First-principles data

| Compound | Symmetry | Theory | Cell volume per atom [Å³/atom] |
|---|---|---|---|
| Ga$_{3}$In$_{4}$PdBa$_{2}$ | P$\bar{4}$m2 | r²SCAN | 26 |